First-principles data

compound  symmetry  system  functional  remark  result
titanium zinc antimonide (Ti₂ZnSb₃)  #115  -  OFR2  -  ΔHf -0.37 eV atom⁻¹
CdLuAlSe₃Te  #1  -  DFT-PBEsol  -  static dielectric constant κ 9.6
InGaPAs  P3m1  -  SevenNet-l3i5 (machine-learned potential)  without LO-TO splitting  ω_max(Γ) 317 cm-1
Hg₄Te₃Se  #6  -  r2SCAN+D3(BJ)  -  atomic volume 31.9 Å^3/atom
Rb₂CdF₂Br₂  #139  -  r2SCAN+D3(BJ)  -  atomic volume 24.9 Å^3/atom
Tl2Ga2Se3Te  R3m  +2.4% biaxial strain in the (0001) plane  HSE06+D3(BJ)  -  computed energy band gap 0.28 eV
zinc molybdenum nitride (ZnMoN₂)  #194  -  AM05  -  computed energy band gap 0.23 eV
BaSrPtZn  R3m  -  DFT-PBEsol  -  softest optical mode frequency at q = 0 (negative if unstable) 57.80 cm-1; ρph(300 K) in the ab plane 39.76 μΩ cm; phonon contribution to the c-axis resistivity at 300 K 38.01 μΩ cm; λe-ph 0.195; 300 K electron mean free path 9.793 nm
Y3LuGa2B2  Cm  -  SG4  -  ΔHf -0.37 eV atom⁻¹
scandium aluminum nitride (Sc₄Al₃N₇)  #160  -  PET-OMat-S (machine-learned potential)  without LO-TO splitting  ω_max(Γ) 710 cm-1
W4AlC  I422  -  DFT-HSE06  -  computed energy band gap 0.00 eV
Sn₄Ge₃Si₃  #44  -  DFT-HSE06  doubtful  computed smallest direct gap 0.320 eV
silver calcium arsenide (Ag₄CaAs₂)  #166  -  DFT-r2SCAN  -  ρ_calc 7.415 g cm⁻³; mean nearest-neighbour (NN) spacing 2.745 Å; a 4.543 Å; c-axis lattice parameter 23.35 Å; mean distance between the arsenic site and the 10 closest atoms 2.947 Å
intermetallic V₅W₃  #65  -  rSCAN  -  electronic DOS in a window of about ±0.2 eV centered on the Fermi energy 1.095 states/eV per atom
ZnIn₄P₄Se  #160  -  DFT-r2SCAN  -  atomic volume 25.3 Å^3/atom
LaYCu2O2Te2  P4mm  -  DFT-HSE06  -  computed smallest direct gap 2.422 eV; directionally averaged hole effective mass (harmonic mean) 0.416 m0; Hill shear modulus 30.27 GPa; Young's modulus E in the Hill approximation 79.92 GPa; elastic stiffness coefficient c11 153.7 GPa; elastic stiffness coefficient c12 42.62 GPa